We ran GGA-PBEsol on IrCoPtAl (P4mm, #99) and found that its compression modulus is 242 GPa.